## intermetallic Ti4Fe3Pd [P4/mmm, no. 123], Al atom occupying a Fe lattice site (site 1 of 3), substituted fraction x = 1/12
PBEsol+DMFT results
largest persistent d-electron local moment in the paramagnet: 0.540 μB
maximum instantaneous local moment of a d shell: 1.847 μB

## C11b Cr2Al [I4/mmm]
PBEsol+DMFT results
largest persistent d-electron local moment in the paramagnet: 0.275 μB
maximum instantaneous local moment of a d shell: 1.950 μB

## Cu4MnTe4 (copper manganese telluride) [I-42m, no. 121]
PBEsol+DMFT results
largest persistent d-electron local moment in the paramagnet: 3.677 μB
maximum instantaneous local moment of a d shell: 3.801 μB

## distrontium stannate [Cmce, no. 64], vanadium atom occupying a Sr lattice site, with 8.33% vanadium
PBEsol+DMFT results
largest persistent d-electron local moment in the paramagnet: 2.900 μB
maximum instantaneous local moment of a d shell: 2.979 μB

## intermetallic LaFeIn5 [P4/mmm, no. 123], Pb atom occupying an In lattice site (12-fold site), substituted fraction x = 1/20
PBEsol+DMFT results
remark: not the ground state
largest persistent d-electron local moment in the paramagnet: 1.496 μB
maximum instantaneous local moment of a d shell: 2.191 μB

## LiCrSe2 (lithium chromium selenide), film with its surfaces parallel to the (11-20) planes, slab thickness ca. 7 Å, Miller indices {110} in the underlying cubic lattice, Cu substitution at the outermost Li positions
PBEsol+DMFT results
largest persistent d-electron local moment in the paramagnet: 3.325 μB
maximum instantaneous local moment of a d shell: 3.526 μB

## intermetallic Sc2MnPt9 [P4/mmm, no. 123]
PBEsol+DMFT results
largest persistent d-electron local moment in the paramagnet: 3.948 μB
maximum instantaneous local moment of a d shell: 4.046 μB

## Ni5Si (nickel silicide) [Cmmm, no. 65], (010) surface, 15.3 Å thick layer
PBEsol+DMFT results
largest persistent d-electron local moment in the paramagnet: 0.242 μB
maximum instantaneous local moment of a d shell: 1.012 μB
mass enhancement factor: 1.781